tetragonal KScSe2 (potassium scandium selenide) (P4/mbm, no. 127)
functional: DFT (PBEsol)
remark: doubtful: the cell is unstable against strain in DFT
elastic modulus C11: 48.26 GPa
elastic modulus C12: 4.56 GPa
elastic modulus C13: 2.92 GPa
elastic modulus C33: 110.6 GPa
elastic modulus C44: -5.74 GPa

Ag7Sn2 (P-3m1)
functional: PET-OMat-S (machine-learned potential)
elastic modulus C11: 111.6 GPa
elastic modulus C12: 63.62 GPa
elastic modulus C13: 50.57 GPa
elastic modulus C33: 126.5 GPa
elastic modulus C44: 9.65 GPa

trigonal ScBN2 (P3m1, no. 156)
functional: DFT (PBEsol)
remark: doubtful: the cell is unstable against strain in DFT
elastic modulus C11: -222.5 GPa
elastic modulus C12: 535.6 GPa
elastic modulus C13: 150.1 GPa
elastic modulus C33: 415.3 GPa
elastic modulus C44: -125.0 GPa

cubic Mg2In6N (magnesium indium nitride) (Fm-3m, no. 225)
functional: PET-MAD-S 1.6 (machine-learned potential)
elastic modulus C11: 27.77 GPa
elastic modulus C12: 49.43 GPa
elastic modulus C44: -3.44 GPa

trigonal intermetallic NiCu2In3 (P3m1, no. 156)
functional: SevenNet-l3i5 (machine-learned potential)
elastic modulus C11: 54.96 GPa
elastic modulus C12: 56.77 GPa
elastic modulus C13: 70.85 GPa
elastic modulus C33: 111.9 GPa
elastic modulus C44: -10.98 GPa

rhombohedral Nb4PbC2 (niobium lead carbide) (R-3m, no. 166)
functional: DFT (PBEsol)
remark: doubtful: the cell is unstable against strain in DFT
elastic modulus C11: 280.1 GPa
elastic modulus C12: 160.4 GPa
elastic modulus C13: 117.5 GPa
elastic modulus C33: 264.8 GPa
elastic modulus C44: -123.5 GPa

tetragonal CaTeSe2 (P4mm, no. 99)
functional: PET-OMat-S (machine-learned potential)
elastic modulus C11: 57.86 GPa
elastic modulus C12: 79.46 GPa
elastic modulus C13: 9.11 GPa
elastic modulus C33: 62.36 GPa
elastic modulus C44: -1.94 GPa

tetragonal AgRbLi2Te2 (silver rubidium lithium telluride) (P4mm, no. 99)
functional: DFT (PBEsol)
elastic modulus C11: 45.00 GPa
elastic modulus C12: 1.20 GPa
elastic modulus C13: 14.54 GPa
elastic modulus C33: 34.28 GPa
elastic modulus C44: -3.41 GPa

CaMgMnGa2 (P4/mmm)
functional: PET-OMat-S (machine-learned potential)
elastic modulus C11: 184.3 GPa
elastic modulus C12: -3.98 GPa
elastic modulus C13: -5.69 GPa
elastic modulus C33: 134.2 GPa
elastic modulus C44: -1.42 GPa

tetragonal intermetallic Ta8CoPd3 (P4/mmm, no. 123)
functional: EAM (force field)
remark: doubtful: it relaxed to a cell whose proportions differ from the given one's by over 8%
elastic modulus C11: 297.9 GPa
elastic modulus C12: 32.64 GPa
elastic modulus C13: 145.8 GPa
elastic modulus C33: 219.4 GPa
elastic modulus C44: 53.19 GPa

TiCu3 (Pm-3m), on the lattice of TiPd3
functional: r2SCAN meta-GGA
remark: doubtful
elastic modulus C11: 55.69 GPa

tetragonal intermetallic CoAl2 (I4/mmm, no. 139)
functional: HISS
remark: doubtful: differences from other cells or methods may come from unequal k-meshes, smearings or other settings
elastic modulus C11: 56.99 GPa
elastic modulus C12: 331.4 GPa
elastic modulus C13: 126.0 GPa
elastic modulus C33: 239.2 GPa
elastic modulus C44: 169.3 GPa